Calculated properties

At the r²SCAN + transition-state theory level, vacant O site in low-density amorphous InGaZnO₄ (mass density 4.75 g/cm³) (168-atom sample no. 8) (remark: a learned potential made the glass; not checked against measurements; corrected for the glass's own relaxation; a lower path may be missing) shows a log10 of the defect diffusion coefficient in cm²/s for charge state +2 at 100 °C of -23.1, a log10 of the defect diffusion coefficient in cm²/s for charge state +2 at 200 °C of -18.7, a log10 of the defect diffusion coefficient in cm²/s for charge state +2 at 300 °C of -15.9 and a log10 of the defect diffusion coefficient in cm²/s for charge state +2 at 400 °C of -13.8.
According to HSE06 (relaxed in HSE06) + transition-state theory with r²SCAN prefactors, V_O in a-Ga-Zn-O (Ga:Zn = 1:5) (150-atom sample no. 2) (remark: a learned potential made the glass; not checked against measurements) has a log10 of the effective defect diffusivity in cm²/s at 100 °C, Fermi level at the conduction band minimum, including trapping at charge 0 of -28.6, a log10 of the effective defect diffusivity in cm²/s at 200 °C, Fermi level at the conduction band minimum, including trapping at charge 0 of -22.8, a log10 of the effective defect diffusivity in cm²/s at 300 °C, Fermi level at the conduction band minimum, including trapping at charge 0 of -18.9 and a log10 of the effective defect diffusivity in cm²/s at 400 °C, Fermi level at the conduction band minimum, including trapping at charge 0 of -16.3.